Formula  Space group  System  Method  Remark  Result
SiO$_2$  C2/c  Nb$_\text{Si}$ (site 1 of 2), 1 out of 18  MS0  -  cell spin magnetic moment 1 μB; maximum local spin moment 0.720 μB
Ba3SnCl2  -  (010) film, about 10 Å thick (on the ordered crystal's own axes), with Ca for the outermost Ba  HSE06  -  calculated minimum vertical band gap 0.450 eV
ZrCoC  P-62m  (10-10) surface, 10.3 Å film  r²SCAN+rVV10  -  work function 3.46 eV
La$_5$NS$_4$ (100)  I4/mmm  thickness t = 8.1 Å  HSE06  doubtful: it includes the strain energy of another functional's geometry  surface energy per unit area 0.88 J/m²
NbTa$_2$AsP$_2$  -  (010) film, ~15 Å slab cut parallel to {10-10} of the hexagonal parent structure, with W occupying the outermost Ta sites  HSE06  -  calculated electronic band gap 0.00 eV
TlFrCl$_3$  Fm$\bar{3}$m  -  HSE06  -  volume 36.1 Å³/atom
spinel VMg$_2$O$_4$  -  Li$_\text{V}$, 1 out of 4  HSE06  -  cell spin magnetic moment 0.000 μB; maximum local spin moment 0.000 μB
CoRhMg$_2$Sb$_2$  Ibam  -  PBEsol  -  volume 18.5 Å³/atom
Pt$_9$ZrMg$_2$  P4/mmm  Zn$_\text{Pt}$ (site 1 of 4), 1 out of 18  r2SCAN  -  substitution energy 0.24 eV
NbSr$_2$O$_4$ (100)  I4/mmm  thickness t = 8.0 Å  r2SCAN  -  surface energy per unit area 1.04 J/m²
Pd7Au5  C2/m  (100) surface, 6.4 Å film  GAM  -  calculated electronic band gap 0.00 eV
In$_3$Sr$_2$Ba  P4/mmm  -  PBEsol  -  elastic stiffness coefficient c$_{33}$ 41.79 GPa; elastic stiffness coefficient c$_{44}$ 28.49 GPa; Voigt-Reuss-Hill Poisson ratio ν$_{VRH}$ 0.268
ZnAu$_2$Sc  Fm$\bar{3}$m  -  LDA  -  near-Fermi-level density of states (DOS, window half-width ≈ 0.4 eV) 0.473 states/eV per atom
Rb2AcLaSe4  P2/m  Ba substituting for La, 1 in 4  PBEsol  -  calculated widest gap in the density of states around E$_F$ 2.361 eV; calculated gap between the highest occupied and lowest unoccupied levels 0.000 eV
Co$_3$Mn$_2$Ta (010)  Cmmm  thickness t = 18.5 Å  PBEsol  -  surface energy per unit area 2.57 J/m²
orthorhombic NiMnGe  Pnma  neutral Ge$_\text{Mn}$, supercell of 24 atoms  HSE06  -  near-Fermi-level density of states (DOS, window half-width ≈ 0.4 eV) 0.315 states/eV per atom; spin polarization P close to the Fermi level -5.06 %; cell spin magnetic moment 25.43 μB; maximum local spin moment 4.021 μB
RuV$_5$  Cmmm  -  r2SCAN  -  calculated electronic band gap 0.00 eV
In$_6$IrSr  Pmma  neutral Sr$_\text{In}$ (site 1 of 5), 32-atom cell, μ$_i$ = μ$_i$(pure element)  PBEsol  -  energy of formation 0.74 eV
AgNi$_2$Te$_3$  P$\bar{3}$m1  S$_\text{Te}$, 1 out of 18  vdW-DF2  -  near-Fermi-level density of states (DOS, window half-width ≈ 0.4 eV) 0.371 states/eV per atom
MoTiGe  Pnma  -  r2SCAN  -  ρ 7.579 g cm⁻³; avg. NN distance r$_{NN}$ 2.568 Å; unit cell dimension a 6.792 Å; cell length b 3.397 Å; unit-cell edge length c 8.222 Å; mean bond length at the Ti site for 15-fold coordination 3.036 Å
(101̄1) trigonal Al₂CeGe₂ surface  P3̄m1, trigonal  9.7 Å thick film  BEEF-vdW  -  magnetic moment per atom 0.24 μ_B/atom
Cs3Li3Fe3AsS5  P1  far pair  r2SCAN  -  cell spin magnetic moment 22 μB; maximum local spin moment 3.386 μB; binding energy E$_b$ of the defect pair (negative for attraction) -0.033 eV
SrCa2Au  P4/mmm  neutral Sr vacancy, 32-atom cell  HSE06  -  near-Fermi-level density of states (DOS, window half-width ≈ 0.4 eV) 0.787 states/eV per atom
Ta2RuNi5  Cmmm  -  PBEsol  -  volume 12.3 Å³/atom